r2SCAN+rVV10 predicts that an initially pristine (101̄0) surface of β-Si₃N₄ in which 0.8 nitrogen atoms per nm² have each been exchanged for 3 Br (1.32 nm² supercell) (remark: a rebuilt layer, which a real surface needn't reach; from a provisional projection) has a mean ICOHP of the intact back bonds to N before the modification (surface Si bonded to 1 Br of the added atoms) of -8.78 eV and a mean ICOHP of the intact back bonds to N after the modification (surface Si bonded to 1 Br of the added atoms) of -7.94 eV.